Simulation summary

Compound & Symmetry & Functional & NN In–Bi separation [Å] & Minimum In–In interatomic distance [Å] & NN Mg–In separation [Å] \\
\hline
Mg3In12Bi & P4/mmm & r2SCAN meta-GGA & 3.22 & 3.22 & 3.22 \\